Crystal; Symmetry; Case; Method; Remark; Result
trigonal ordered Na1.5Li1.5As; P3m1; -; PBE; -; "lattice constant a 4.798 Å; lattice constant c 8.466 Å; density 2.357 g/cm³; mean distance to the nearest neighbour 2.771 Å"
cubic CsLi2Sb; Fm-3m; -; GW (G0W0 from LDA); -; computed smallest direct gap 1.750 eV
trigonal ordered MgS0.5Te0.5; P3m1; -2.4% biaxial strain in the (11-20) plane; SCAN; -; computed band gap 2.0 eV
orthorhombic GeSi2O6; C222; +1.6% uniaxial strain along [001], other dimensions held; vdW-DF-cx; -; "energy relative to the unstrained cell 1.885 meV/atom; uniaxial stress, positive in tension 2.568 GPa"
rhombohedral ordered CdAl0.5In1.5O4; R-3m; +3.6% biaxial strain in the (0001) plane; HSE06@PBE; -; computed band gap 2.1 eV
cubic diamond (C); -; +1.5% uniaxial strain along [001]; PBEsol; -; "energy relative to the unstrained cell 3.927 meV/atom; uniaxial stress, positive in tension 15.38 GPa"
monoclinic ordered Ge0.4Si0.6; C2/m; +2.4% biaxial strain in the (001) plane; Tersoff (force field); -; volume 22 Å³ per atom
perovskite CsCdF3; -; +2% biaxial strain in the (111) plane; PBEsol; -; volume 18 Å³ per atom
trigonal Y2Ge2O5; P-3m1; -; LDA; doubtful: it includes the strain energy of another functional's geometry; formation energy -2.4 eV per atom
cubic Zn2GaSi; Fm-3m; at 4 GPa; LDA; doubtful: the k-mesh, or the interpolation on it, may be too coarse; "density of states within about 0.2 eV of the Fermi level 0.409 states/eV per atom; mean Fermi velocity 10.91 10⁵ m/s"
orthorhombic VWC2; Pmm2; -4.5% biaxial strain in the (001) plane; optB88-vdW; -; "density of states within about 0.2 eV of the Fermi level 0.625 states/eV per atom; mean Fermi velocity 3.284 10⁵ m/s; energy relative to the unstrained cell 98.20 meV/atom; mean in-plane stress, positive in tension -38.33 GPa"
cubic ordered Hf0.25Zr0.75C; P-43m; -; PET-OMAD-S (machine-learned potential); -; formation energy -0.2 eV per atom